First-principles data

| formula | symmetry | case | functional | remark | result | measured |
|---|---|---|---|---|---|---|
| hafnium zirconate | P-4m2 | - | SCAN | doubtful | hole effective mass m$_h$* harmonically averaged over directions 1.481 m_0 | - |
| strontium ruthenium niobium oxide Sr$_2$RuNbO$_6$ | P4/mmm | -1% axial strain in the [110] direction | PW91 | - | total magnetic moment per atom 0.12 μB per atom | - |
| sodium lithium oxide NaLi$_2$O$_3$ | Amm2 | - | MACE-MPA-0 (machine-learned potential) | - | lowest zone-centre optic mode frequency (negative when imaginary) 101.6 cm^-1 | - |
| potassium bismuth iron oxide K$_2$Bi$_2$Fe$_2$O$_7$ | P-3m1 | - | PBE+U | - | E$_{form}$ -1.72 eV/atom | - |
| C | Fd-3m | -1% biaxial strain in the (001) plane | PBE+D3 | - | m$_e$* 0.40 m_0 | unstrained C (diamond, Fd-3m): electron mass = 0.386 m_e (single crystal, conductivity, time-resolved cyclotron resonance) |
| GeTeSe4 | Cmmm | at 3 GPa | DFT-PBEsol | - | V/N 25.0 A^3/atom | - |
| SiO2 | Ima2 | -0.75% uniaxial strain along [100] | non-SCC DFTB (tight binding) | - | energy relative to the unstrained structure 0.107 meV per atom; uniaxial stress (+ tensile, − compressive) -0.254 GPa | - |
| Li2Mg4CoAu | R-3m | -2.4% uniaxial strain along [0001] | DFT-PBEsol | - | V/N 16.1 A^3/atom | - |